Calculated properties

A C atom (in C2H6N; bonded to 3 H and N; one of 2 alike) of reacted Zr(NMe2)4 (split into C6H18FN3Zr (with F from the slab, with no bond to the surface) and C2H6N (on Si)) on (0001)-oriented β-Si3N4 with 6.0 F per nm² and 6.0 NH per nm² (coverage 0.67 per nm²) was studied in PBEsol ΔSCF on r2SCAN+rVV10 geometries (remark: not checked against measurements; other products may be lower), where its ΔBE C 1s vs. isolated Zr(NMe2)4 molecule (C bonded to 3 H and N, 8-atom average) equals -0.12 eV.
Within r2SCAN ΔSCF on r2SCAN+rVV10 geometries, a C atom (bonded to 3 H and F) of intact adsorbed CH3F on clean α-Al2O3(0001) surface (coverage 0.73 per nm²) (remark: not checked against measurements; less sure, as electrons probably drifted into a level that the hole pulls down) is found to have a C 1s XPS chemical shift vs. the C atom bonded to 3 H and F in the free CH3F molecule of -0.27 eV and a final-state effect on the carbon 1s binding-energy shift relative to carbon bonded to 3 H and F in gas-phase CH3F of -1.50 eV.
Within HSE06 ΔSCF on r2SCAN+rVV10 geometries, a C atom (bonded to 3 H and C; 1.9 Å above the adsorbate-free surface's top heavy atom) of intact adsorbed AlEt3 on clean (001)-oriented monoclinic HfO2 surface (coverage 0.95 per nm²) (remark: not checked against measurements; the surface is metastable, as it has a lower form; at best metastable, as a reacted form is lower) is found to have a C 1s binding energy shift relative to C bonded to 3 H and C in gas-phase AlEt3 of 0.00 eV.
Within r2SCAN ΔSCF on r2SCAN+rVV10 geometries, a C atom (bonded to H, 2 C and Sc; C-C 1.42 to 1.43 Å, C-Sc 2.44 Å) of intact adsorbed Sc(MeCp)3 on α-cristobalite SiO2(101) surface with 4.9 single silanol groups per nm² (coverage 0.61 per nm²) (remark: not checked against measurements; partly dissociated, with a bond stretched by over 18%) is found to have a core-level C 1s binding-energy shift (relative to C bonded to H, 2 C and Sc in gaseous Sc(MeCp)3, 1.41, 1.41 and 2.50 Å from its heavy neighbours) of -1.03 eV, an initial-state part of the C 1s shift (relative to C bonded to H, 2 C and Sc in gaseous Sc(MeCp)3, 1.41, 1.41 and 2.50 Å from its heavy neighbours) of -0.43 eV and a final-state (screening) part of the C 1s shift (relative to C bonded to H, 2 C and Sc in gaseous Sc(MeCp)3, 1.41, 1.41 and 2.50 Å from its heavy neighbours) of -0.60 eV.